Calculated properties

compound  symmetry  case  theory  remark  result
aqueous B(OH)2-OSi(OH)3 + H2O reaction (B-O cleavage, borosilicate glass cluster model)  -  +4 explicit H2O, pure H2O, associative  ωB97M-V/SMD//B3LYP-D4  this method missed its lab check; in ωB97M-V/SMD it lies below a neighboring minimum, so is no barrier from that side  Gibbs energy of the second transition state relative to the separated reactants (H transfer, 25 °C) 40.7 kJ/mol
the intermediate in the aqueous cleavage of the B-O bond of B(OH)2-OSi(OH)3 (a cluster model of borosilicate glass) by water  -  1 further explicit water, in pure water, associative path; at this point: adduct  ωB97M-V/SMD//B3LYP-D4  -  B-O Wiberg bond order (bond to the leaving group) 0.80; intrinsic atomic orbital charge on the central B 0.91 e; intrinsic atomic orbital charge on the leaving O -0.91 e
hydrogenated amorphous silicon carbon nitride (SiCN:H) with 21 at.% H (model composition Si46N32C26H28)  -  one NH3 molecule, at one cell's bottleneck, in a ring of 7 Si, 2 C and 5 N atoms, centred 1.33 Å from the nearest atom of the undisturbed glass, closest contact H to H 1.70 Å  r²SCAN+rVV10  the glass is a bond-switching model; bonds of the glass change; for the intact gas, which may also react with the glass; counted from a lower form of the glass; a lower path may be missing  length of the hop over the barrier 2.5 Å; largest net move of an atom of the glass in the hop over the barrier 1.1 Å; barrier of that single hop from its shallower side (at coarser settings) 0.66 eV; barrier of that single hop from its deeper side (at coarser settings) 1.56 eV
cubic Y2O3  Ia-3  Hf on Y's site next to Si on Y's site, charge -2, on the Y site with 6 O at 2.25 to 2.33 Å and the Y site with 6 O at 2.28 Å, atom: O with 1 Hf at 1.95 Å and 2 Y at 2.19 to 2.34 Å, 2.0 Å from the defect  r²SCAN ΔSCF  such values missed their lab check  core-level O 1s binding-energy shift (relative to the perfect crystal) -1.17 eV; initial-state part of the O 1s shift (relative to the perfect crystal) -1.05 eV; final-state (screening) part of the O 1s shift (relative to the perfect crystal) -0.12 eV
hydroxylated m-HfO2(-111) with terminal and bridging OH coverages of 2.3 and 2.3 nm⁻²  -  surface O atom (bonded to 3 Hf, and to Si of the adsorbate; 1.0 Å below the adsorbate-free surface's top heavy atom) beside reacted SiBr4 (split into Br3Si (on Hf and O) and Br (on Hf)), adsorbed at a surface density of 0.76 × 10¹⁴ per cm²  r²SCAN+rVV10  other products may be lower  shortest bond length O-Hf 2.31 Å; longest bond length O-Hf 2.40 Å; bond length O-Si (to the adsorbate) 1.75 Å
(101)-oriented TiO2/SnO2 superlattice in the rutile structure  -  alternating 1 and 3 cation planes, zero stress, space group Pc, ideal rutile axes  DFT-LDA  not checked against measurements  lattice constant a 4.676 Å; lattice constant b 4.690 Å; lattice constant c 3.132 Å; volume per formula unit 34.34 Å³; largest deviation of a cell angle from 90° 0.1 degrees
Ti2AlC  P63/mmc  Pd on Ti's site  optB86b-vdW on r²SCAN geometries  not checked against measurements  solution energy (against bulk Pd and bulk Ti) 2.12 eV
bare TiO2 anatase (101) surface  -  F atom (in C5HF6O2; bonded to C; one of 6 alike) of reacted hexafluoroacetylacetone (enol) (split into C5HF6O2 (on Ti) and H (on O)), adsorbed at a surface density of 0.86 × 10¹⁴ per cm²  HSE06 ΔSCF on r²SCAN+rVV10 geometries  not checked against measurements; other products may be lower  core-level F 1s binding-energy shift (relative to F bonded to C in gaseous Hhfac, a mean over 6 such atoms) -1.05 eV
the reaction CH2C* → CH2* + C* on Al-terminated NiAl(100)  -  -  RPBE//rev-vdW-DF2  not checked against measurements  reaction energy (each species adsorbed separately) -0.85 eV
diamond(100)-(2×1), with one H on each dimer atom, after replacing 4.0 H per nm² by F  -  cell area 1.01 nm²  r²SCAN+rVV10  -  mean Bader charge before the modification (surface C bonded to 1 F of the added atoms) 0.01 e; mean Bader charge after the modification (surface C bonded to 1 F of the added atoms) 0.54 e; mean length of the intact back bonds to C before the modification (surface C bonded to 1 F of the added atoms) 1.566 Å; mean length of the intact back bonds to C after the modification (surface C bonded to 1 F of the added atoms) 1.558 Å
SiH3 adsorbed on Si-terminated PtSi(011) (axes b < a < c) precovered with 4.4 PF3 per nm²  -  A = 1.58 nm²  RPBE//rev-vdW-DF2  the same calculation in rev-vdW-DF2 missed its lab check on clean surfaces; the layer rearranges into a lower form than its reference; an adsorbed state may be short-lived; the search may have missed a lower arrangement of the layer  formation energy (against SiH4(g) and H2(g)) -0.21 eV; change in adsorption energy from the clean surface (positive if weaker) 0.39 eV
3-atom Ta cluster on β-Si3N4(10-10) with 4.5 NH2 and 4.5 NH per nm²  -  no chemical reaction with the support  rev-vdW-DF2  the same calculation in r2SCAN+rVV10 missed its lab check; may include a change of the surface itself; rests on an intact structure that is metastable against reacting with the surface; the flat form isn't level  energy of the heaped or upright form less the flat-lying form 0.90 eV
wolfram  Im-3m, #229  Be dissolved  optB86b-vdW on r²SCAN geometries  the same calculation in r2SCAN missed its lab check on differences between solutes  equilibrium activation energy of diffusion by vacancies, from its most stable site 4.97 eV
tetragonal (P42/nmc) ZrO2 co-doped with 6.25 at.% Ca and 12.5 at.% Ta (cation basis)  -  fully relaxed Zr26Ta4Ca2O64 supercell, one special quasi-random structure  DFT-LDA  the same calculation in r2SCAN+rVV10 missed its lab check  energy relative to the polar Pca21 phase 7.5 meV per formula unit
cyclo[CH2CH2CHCHCH](ad) → HCp(ad) + H(ad) step on the mixed Si/Ti termination of Ti5Si3(0001)  -  -  harmonic transition-state theory on r²SCAN+rVV10//rev-vdW-DF2  the same calculation in rev-vdW-DF2 missed its lab check on barriers; run without spin, with rev-vdW-DF2's change with spin added; the program warned about an electronic state  log10 of the forward rate constant in s⁻¹ (200 °C) 6.3; log10 of the forward rate constant in s⁻¹ (300 °C) 7.6; log10 of the forward rate constant in s⁻¹ (400 °C) 8.6; log10 of the backward rate constant in s⁻¹ (300 °C, per site at unit coverages) -2.0
TiAlN2  I41/amd, #141  Br hopping between interstitial positions, ground state Br on a N site with the N kicked out, highest saddle point for in-plane migration in (001), Br coordinated by 2 Al, 4 N and 3 Ti, host N displaced from lattice sites  r2SCAN meta-GGA  -  shortest Br-Al distance 2.16 Å; shortest Br-N distance 2.18 Å; shortest Br-Ti distance 2.24 Å; distance of Br from the nearest ideal N site (a vacated one) 0.80 Å
alpha-Al2O3  R-3c  Ga on Al's site next to Hf on Al's site, charge 0, spin 1/2, about C3 symmetry, nucleus: Al with 6 O at 1.80 to 2.00 Å, 2.91 Å from the atom with the most spin, mean of 3 alike  HSE06 hybrid DFT  this charge is never the stable one; the isotropic part lacks core polarization  principal ²⁷Al hyperfine value (smallest in size) -2.15 MHz; principal ²⁷Al hyperfine value (middle in size) -3.59 MHz; principal ²⁷Al hyperfine value (largest in size) -3.81 MHz
hexagonal gallium mononitride  -  Li–Mn complex (LiGa–MnGa), charge -2, spin 2, about Cs symmetry, nucleus: Ga with 4 N at 1.91 to 1.95 Å, 3.22 Å from the atom with the most spin  HSE06 hybrid DFT  the isotropic part lacks core polarization  isotropic ⁶⁹Ga hyperfine coupling a 12.2 MHz; axial ⁶⁹Ga hyperfine coupling b (A∥ = a + 2b) 0.77 MHz
transfer of one iodine atom from SiI3* to the surface, leaving SiI2*, on O-modified CoSi(100) (Co/Si-terminated, 7.7 preadsorbed O/nm²)  -  A = 1.17 nm²  rev-vdW-DF2  this method missed its lab check on clean surfaces' barriers; the surface itself rearranges; the layer rearranges into a lower form than its reference; the layer has a lower arrangement that the search missed; the saddle has no imaginary mode on a rigid slab; counts from the reactant's rearranged layer  activation barrier from the adsorbed reactant 0.32 eV
HfZrO4  Pc  W on Hf's site next to interstitial H, net spin 1 μB at charge -2 and 0 μB at charge -3, in a metastable form at charge -3  DD-r²SCAN + one-dimensional multiphonon theory with HSE06 coupling  such values missed their lab check badly, and real capture can be far faster  direct multiphonon capture cross-section at 300 K (electron capture at charge -2) 9.7e-19 cm²
otherwise clean Si(001)-(2×1) with rebonded SB step edges  -  reaction Br* + H* → HBr(g) (recombinative desorption) at the two atoms of the upper terrace's last dimer (Si-Br and Ge-H), surface supercell of 4.73 nm²  RPBE//r²SCAN+rVV10  not checked against measurements; a structure isn't fully relaxed; other bonds change too; the steps were kept buckled, though a level form with spins is lower in some methods  reaction energy (to the separated products) 1.84 eV; desorption energy of the gaseous product -0.23 eV
bixbyite diindium trioxide  Ia-3, #206  Mg-on-In substitution (MgIn), In site, CN = 6 (O), d_avg = 2.19 Å, M = 1 μB (q = 0), 0 μB (q = -1), metastable at q = -1  DD-r²SCAN  the same atoms are lower as another defect; such values missed their lab check  effective phonon energy (charge 0, along the 0/-1 configuration coordinate) 29 meV; relaxation energy (charge -1, from the geometry of charge 0) 1.46 eV; Huang Rhys factor (charge -1, from the geometry of charge 0) 36; effective phonon energy (charge -1, along the 0/-1 configuration coordinate) 38 meV; emission width at 0 K (electron capture at charge 0) 0.55 eV
threefold-coordinated Si atom with one dangling bond and three Si neighbours, near the interface between HfSiO4 and Si(001)  -  0.6 Å into the Si from interface 1, the upper (001) face of Si against HfSiO4, total charge +1, reaction: Si-H + H in a bond of the channel → bare Si + H2  HSE06 hybrid DFT  one path at one site in one model; the H2 is bound to the site; the reactants have a lower arrangement; this method missed its lab check  energy of the initial state relative to the neutral dangling bond alone, H2 in the gas and a hole at the valence edge of Si -0.44 eV
transition state of the gas-phase protolysis Al(CH3CH(CH3)O)(CH3)2 + CH3OH → Al(CH3O)(CH3)2 + CH3CH(CH3)OH  -  via the spin-singlet route  ωB97X-D3(BJ)  -  H-O distance (forming bond) 1.23 Å; H-O Mayer bond order (forming bond) 0.44